Calculated properties

[HSE06 hybrid DFT] near-interfacial V_O center in the Al2O3 (amorphous)/β-Ga2O3(-201) stack, 1.1 Å into the β-Ga2O3 from interface 1, at a site bonded to 3 Ga (remark: one site in one model): total spin magnetic moment (q = +1) = 1 μB, d_min(Ga–Ga) across the vacancy, q = +1 = 2.95 Å, max. Hirshfeld spin per atom (Ga, q = +1) = 0.27 μB
[r2SCAN+rVV10] pristine rutile SnO2(110), etch step Br2(g) → Br (on 1 O) + Br (on 1 Sn) (Br2 breaking its Br-Br bond), 1.29 nm² cell (remark: sensitive to the slab's thickness): calculated thin-slab bandgap (before the etch step, surface states included) = 1.41 eV, calculated gap between the highest occupied and lowest unoccupied levels of the thin slab with adsorbed products, including surface states = 1.06 eV
[HSE06 on r2SCAN geometries] amorphous In-Zn oxide (In:Zn = 1:3), In atom (bonded to 6 O; 2.95 Å from the defect) at interstitial H (charge +1; as a hydroxyl; nearest metals Zn at 2.4 Å, Zn at 2.4 Å, Zn at 2.6 Å, In at 2.6 Å and In at 2.9 Å) (remark: such values missed their lab check, which had only other elements; a learned potential made the glass): quadrupole coupling constant C_Q of ¹¹⁵In = 305 MHz
[r2SCAN+rVV10] a bilayer of α-In2Se3-type In2Te3 (fourfold side down) sliding from AbBcA BcCaB to AbBcA CaAbC stacking, sites lettered from the bottom, anions in capitals (remark: not checked against measurements): size of the electrostatic potential jump across an isolated α-In2Se3-type In2Te3 layer strained to this lattice = 1.005 V
[DFT (PBEsol)] layered perovskite Sr4Ti3O10 (Ruddlesden-Popper type) with Ba occupying 4 of the Sr sites in every 2 formula units, lowest arrangement found, stress-free, space group Fmm2, the ideal Ruddlesden-Popper cell's axes a ≤ b, single domain at 0 K and fixed strain (remark: the same calculation in r2SCAN+rVV10 missed its lab check; functionals disagree over twofold along one direction; functionals disagree on whether it's polar; the cell is polar, so this may be a frozen ferroelectric's response): mean static relative permittivity = 151, static dielectric constant ε0 in the a direction = 203, static relative permittivity along the b axis = 203, εc(0) = 46.9
[TASK] interstitial O near the interface of amorphous HfO2 on amorphous Al2O3, 1.8 Å into the amorphous HfO2 from interface 1, bonded to 2 Al + 1 O at charge +2, bonded to 4 Al at charge -2 (remark: one site in one model; a metastable level in HSE06; the glass itself may hold the carrier; the defect moves or rebonds away from this site; its depth differs with its charge; the same calculation in HSE06 missed its lab check): Fermi level above the amorphous HfO2 VBM at which charge states +1 and 0 have equal formation energy = 0.03 eV
[CCSD(T)//ωB97X-D3(BJ)] electron-impact ion-pair formation from gas-phase TaCl4(OSiH3) yielding TaCl4⁺ and SiH3O⁻ (remark: not checked against measurements): Eth (thermochemical, 0 K) = 8.69 eV
[ωB97M-V/SMD//B3LYP-D4] oxidative attack of Br2 on the Zn–S bond of the Zn(OH)(H2O)2–SH cluster model of ZnS in water, 3 further explicit waters, etchant at 1 mol/L, multistep oxidation (remark: this method missed its lab check; the metal has fewer neighbors than in many solids, so may react far more easily than its film; the metal may hold too few waters; ωB97M-V's barriers on metals are below measured ones): effective activation Gibbs energy at 25 °C (maximum rise above the lowest preceding minimum, reactants included) = 50.0 kJ/mol, lg(k/s⁻¹) per bond from Eyring theory at 25 °C and c(etchant) = 1 mol/L = 4.0
[r2SCAN+rVV10 on rev-vdW-DF2 geometries] bare Ta(110), ordered monolayer of the thiol C11H24OS (R-SH → RS* + ½ H2, R = 11-hydroxyundecyl), 4.35 molecules per nm², 1 per cell (remark: not checked against measurements): monolayer formation energy per molecule from the uncoated substrate and the vapor (negative values favorable) = -3.94 eV, surface work function prior to functionalisation = 5.01 eV
[HSE06 hybrid DFT] CuAu-I ordered In0.5Ga0.5As, point defect Au_{Ga}, an ordered alloy, in its lowest form at each charge (remark: the spin is unsure; not checked against measurements): hydrostatic strain-induced shift in formation energy for charge state q = 0 at ΔV/V = -1.5% = 14 meV, hydrostatic strain-induced shift in formation energy for charge state q = 0 at ΔV/V = +1.5% = -14 meV, formation enthalpy change of the defect in charge state 0 with -2% equibiaxial strain in the (001) plane = 271 meV, formation enthalpy change of the defect in charge state 0 with +2% equibiaxial strain in the (001) plane = -243 meV, strain-induced change in defect formation energy relative to the unstrained cell, -1% strain under uniaxial stress along [100] of the tetragonal cell, charge 0 = 64 meV, strain-induced change in defect formation energy relative to the unstrained cell, +1% strain under uniaxial stress along [100] of the tetragonal cell, charge 0 = -61 meV
[HISS] monoclinic hafnium dioxide, Va_{O}-Va_{O}, on the O site with 4 Hf neighbours at a mean 2.20 Å and the O site with 3 Hf neighbours at a mean 2.08 Å, net spin 1 μB at charge +1 and 0 μB at charge 0 (remark: such values missed their lab check): E_rel (q = +1, from the q = 0 geometry) = 0.84 eV, mean number of phonons emitted (Huang–Rhys factor) on relaxing in charge state +1 from the charge 0 geometry = 28, effective harmonic phonon energy of the q = +1 potential energy curve in the +1/0 configuration coordinate diagram = 23 meV, E_rel (q = 0, from the q = +1 geometry) = 0.80 eV, mean number of phonons emitted (Huang–Rhys factor) on relaxing in charge state 0 from the charge +1 geometry = 27, effective harmonic phonon energy of the q = 0 potential energy curve in the +1/0 configuration coordinate diagram = 22 meV
[r2SCAN-D4//ωB97X-D3(BJ)] the gas-phase dissociative ionization e⁻ + Te(NEt2)(OH) → Te(OH)⁺ + NEt2 + 2 e⁻ (remark: not checked against measurements): Eth (thermochemical, 0 K) = 10.30 eV
[ωB97M-V/SMD//B3LYP-D4] the aqueous cleavage of the Al-N bond of Al(OH)2(H2O)-NHAl(OH)2(H2O) (a cluster model of AlN) by acetic acid, 3 further explicit waters, etchant at 1 mol/L, a path on which the metal first binds the new group (remark: this method missed its lab check; includes the metal's uptake of water; the metal may hold too few waters; forms with a further bridge, which can be much lower, were left out): electronic energy of the reactant complex relative to the isolated reactants = -105.5 kJ/mol, electronic energy of the first transition state (Al–O bond formation with hydrogen transfer) with respect to the isolated reactants = -78.8 kJ/mol, electronic energy ΔE of the intact-bond intermediate with a new non-aqua ligand on the metal, measured from the isolated reactants = -114.2 kJ/mol, electronic energy change from the isolated reactants to the product complex = -162.7 kJ/mol
[r2SCAN molecular dynamics] initially clean Al(110) surface with F at a coverage of 8.9 × 10¹⁴ cm⁻², recoil ejection of AlF from the surface, kick along the outward normal to the group AlF as a whole with ligands that it shared with its neighbours, which has 7 Al-Al and 1 F-Al bonds to the surface and whose Al lies 4.31 Å below the highest atom, 0.90 nm² cell at 0 K, one trajectory after a recoil of 6.032 eV: E_kin,⊥(AlF) at t = 10.34 fs = 4.80 eV, E_kin,⊥(AlF) at t = 25.31 fs = 2.45 eV, E_kin,⊥(AlF) at t = 43.96 fs = 1.15 eV, E_kin,⊥(AlF) at t = 69.39 fs = 0.64 eV, E_kin,⊥(AlF) at t = 102.06 fs = 0.41 eV, E_kin,⊥(AlF) at t = 144.56 fs = 0.24 eV
[HSE06 on r2SCAN geometries] Zn-site-doped ZnO (P63mc, [V]/([V]+[Zn]) = 6.25%, N_V = 2.6×10²¹ cm⁻³), periodic array of neutral dopants, at the undoped r2SCAN lattice, no spin-orbit coupling (remark: not checked against measurements; unreliable, as the coarse k-mesh may polarize the carriers falsely): exchange splitting of the valence band maximum (minority minus majority spin) = 0.016 eV, Ec(minority spin) − Ec(majority spin) = 0.138 eV
[DFT (PBEsol)] boundary diffusion of As in fcc Ir along the Σ11 (113)[1-10] symmetric tilt boundary (remark: the same calculation in r2SCAN missed its lab check; may depend on the cell's width): As–V pair migration energy along [33-2] (Ir sites) = 2.58 eV
[HSE06 hybrid DFT] beta-Ga2O3 (space group C2/m), Cd on Ga's site, charge +1, spin 1, on the Ga site with 6 O at a mean 2.00 Å, about Cs symmetry, nucleus: O with 3 Ga at 1.89 to 2.13 Å and 1 Cd at 2.13 Å, 2.99 Å from the atom with the most spin: principal component of A(¹⁷O) with the smallest absolute value = 5.83 MHz, ¹⁷O A-tensor eigenvalue of intermediate magnitude = 6.00 MHz, principal component of A(¹⁷O) with the largest absolute value = -60.2 MHz, core-polarisation term of the isotropic ¹⁷O HFCC = 19.0 MHz
[r2SCAN on r2SCAN+rVV10 geometries] a free-standing (111) film of 6 cation layers cut from polar orthorhombic (Pca21) HfO2, polar axis c, 1×2 cell, with 2 × (OH⁻ added on the positive face and H⁺ added on the negative face), doped with 1 Si for Hf per 90 Å² cell, dopants in the middle layers (remark: not checked against measurements): dissolution energy of SiO2 (α-cristobalite) with formation of monoclinic HfO2 = 2.332 eV per Si
[HSE06 on r2SCAN geometries] amorphous indium zinc oxide with an atomic In:Zn ratio of 5:1, O atom (bonded to 4 In; 3.22 Å from the defect) at an O vacancy holding two H (charge +2; as one H on metal and a hydroxyl; the missing O was bonded to 2 In and 1 Zn; nearest metals Zn at 1.8 Å, In at 2.2 Å, In at 2.5 Å, In at 3.4 Å and In at 3.4 Å) (remark: such values missed their lab check; a learned potential made the glass): ¹⁷O quadrupolar coupling constant C_Q = 1.81 MHz
[HSE06 ΔSCF on r2SCAN+rVV10 geometries] Ge(100)-(2×1) with every dimer capped by one OH and one H, the OH groups aligned on one side of the row, O atom (bonded to 2 Ge of the surface) of reacted O3 (split into O (on Ge) and O2 (on Ge)), coverage 0.78 per nm² (remark: not checked against measurements; other products may be lower): BE(O 1s) − BE(O 1s, O bonded to O in O3 gas) = -6.73 eV
[CCSD(T)//ωB97X-D3(BJ)] homogeneous gas-phase protolytic reaction between SiH2I2 and HBr producing SiH2BrI and HI (remark: the same calculation in ωB97M-V missed its lab check on activation energies; its basis overbinds saddles with such heavy atoms, so the barrier is probably too low): H(TS) − H(separated reactants) at 298 K on the singlet (S = 0) surface = 147.4 kJ/mol
[PBEsol ΔSCF on r2SCAN+rVV10 geometries] clean NiSi(010) surface (indexed in Pnma with b as the shortest axis), Si atom (bonded to 4 I, and to Si of the surface) of intact adsorbed SiI4, coverage 0.89 per nm² (remark: not checked against measurements; the thin slab distorts; the surface is metastable, as it has a lower form; partly dissociated, with a bond stretched by over 18%; at best metastable, as a reacted form is lower): XPS chemical shift of Si 2p3/2 vs. Si bonded to 4 I in SiI4(g) (adsorbate-free surface work function added) = -3.12 eV
[r2SCAN meta-GGA] aluminium nitride (AlN) (space group P6_3mc), (10-10) cleavage through a layer of substitutional Se on N sites, wurtzite structure, 1.62 Se per nm² or 1 per 4 primitive cells of the plane, neutral cell, cut between atomic planes 1.79 Å apart, with Al and N outermost on both sides, with Se on the relaxed surface after cleaving (remark: may depend on the slab's thickness; may be a surface state): E_vac − E_HOMO for the surface with Se = 4.16 eV
[PBEsol ΔSCF on HSE06 geometries] 4H-SiC(1-100) with an overlayer of SiO2, Si atom (bonded to 2 O at 1.66 to 1.73 Å and 1 C at 1.99 Å; 2.7 Å from the defect's centre; 1.4 Å into the amorphous SiO2 from the interface) at interstitial C (charge -1; spin moment 1 μB; 0.9 Å into the 4H-SiC from the interface) in a stack (remark: atoms' shifts narrowly missed their lab check; one small model of the interface; includes a wider rearrangement of the stack; atoms move off their sites; the frozen core made Si's shifts 12% too large in test molecules): initial-state part of the defect-induced Si 2p BE shift (same atom, with vs. without the defect) = -1.45 eV, core-hole screening contribution to the Si 2p shift with respect to the same atom in the absence of the defect = -0.24 eV
[r2SCAN on r2SCAN+rVV10 geometries] distorted cubic TaN(100) without adsorbates, C atom (bonded to 3 H and C; one of 4 alike) of intact adsorbed Zr(NEtMe)4, coverage 0.65 per nm² (remark: the thin slab distorts; the surface is metastable, as it has a lower form): net Bader charge of the carbon atom in the ground state = 0.06 e, max–min spread in initial-state C 1s chemical shifts among like atoms = 0.24 eV
[HSE06 on r2SCAN geometries] amorphous InGaZnO_x (In/Ga/Zn molar ratio 3/2/1), O atom (bonded to 1 In, 1 Ga and 1 Zn; 3.02 Å from the defect) at an O vacancy holding one H (charge -1; as H on metal; the missing O was bonded to 2 In, 1 Ga and 1 Zn; nearest metals Ga at 1.6 Å, In at 2.1 Å, In at 2.2 Å, Zn at 2.9 Å and Zn at 3.0 Å) (remark: such values missed their lab check; a learned potential made the glass; it may ionize in a larger cell; metals trap two of the electrons, and in HSE06 such forms are almost never as stable as charge +1): ¹⁷O quadrupolar coupling constant C_Q = 4.47 MHz
[G0W0@ωB97X-D3(BJ)//ωB97X-D3(BJ)] gaseous WO2(OH), name: hydroxodioxotungsten (remark: not checked against measurements): ionisation energy of occupied level 1, counted from the highest, degenerate levels grouped = 9.7 eV, ionisation energy of occupied level 2, counted from the highest, degenerate levels grouped = 11.5 eV, ionisation energy of occupied level 3, counted from the highest, degenerate levels grouped = 12.2 eV, ionisation energy of occupied level 4, counted from the highest, degenerate levels grouped = 12.5 eV, ionisation energy of occupied level 5, counted from the highest, degenerate levels grouped = 13.2 eV, ionisation energy of occupied level 6, counted from the highest, degenerate levels grouped = 13.6 eV
[TASK on r2SCAN geometries] Sn-doped AlP (F-43m, 6.25% of Al sites substituted, 1.5×10²¹ cm⁻³), periodic array of neutral dopants, at the undoped r2SCAN lattice, no spin-orbit coupling (remark: not checked against measurements; the mass is rough, as the band is strongly mixed): doped-to-undoped band velocity ratio at the Fermi surface, corrected for supercell band folding = 0.82
[RPBE on rescaled r2SCAN geometries] titanium (Ti) (space group P6_3/mmc), free-standing (0001) slab, 5.1 nm thick,, 22 atomic layers, 300 K, current along [1-100] (remark: not checked against measurements; functionals differ widely on its moments): ballistic conductance normalised to width = 39.4 G₀/nm, conductance per unit cross-section in the ballistic limit = 0.593 ×10¹⁵ S/m², (G_bal/A)/(G_bal/A)_bulk = 0.986, electrical conductivity normalized to the bulk value for the same constant relaxation time = 0.887, relative contribution of the higher-conductance spin channel to the ballistic conductance = 50 %
[DFT (PBEsol)] isolated Ag adatom on strained Ru(0001) (in-plane εxx = εyy = −1.5%) (remark: not checked against measurements): Ea for hopping along the fast-diffusion direction = 0.069 eV
[HSE06 on r2SCAN geometries] SiC (space group P63mc), Cr on Si's site at the Si core of the basal 90° Shockley partial, 4H polytype, Burgers vector 1/3⟨1-100⟩, line along ⟨11-20⟩, glide plane (0001), core structure: glide set, with the double-period reconstruction, one defect per 12.3 Å of line (remark: the same calculation in r2SCAN missed its lab check in Si): binding energy to the dislocation (positive = attractive) at a Fermi level 0.6 eV above the VBM = 1.49 eV, binding energy to the dislocation (positive = attractive) at a Fermi level 2.91 eV above the VBM = 1.33 eV
[rev-vdW-DF2//r2SCAN+rVV10] initially clean monoclinic WO3(001) with 3.7 O per nm² each replaced by 2 Br, reaction O(surface) + 2 HBr(g) → 2 Br(surface) + H2O(g), 1.08 nm² cell (remark: not checked against measurements): integral reaction energy at this coverage, averaged from zero coverage = -0.76 eV, mean ΔE_rxn from 2.8 nm⁻² up to this coverage = -1.10 eV